Calculated properties

amorphous InGaZnO4 with 6.9 OH per nm², F atom (in a molecule with no bond to the surface; bonded to H; accepting 2 H bonds from O, donating an H bond to O) of intact adsorbed HF, coverage 0.86 per nm² | r2SCAN ΔSCF on r2SCAN+rVV10 geometries (remark: its lab check passed, but had no case like this; one small patch, and a learned potential made the glass; the surface is metastable, as it has a lower form; at best metastable, as a reacted form is lower; a bond of the surface opens) | core-level F 1s binding energy (from the vacuum level of the adsorbate-free surface, calibrated to one measured line) 689.45 eV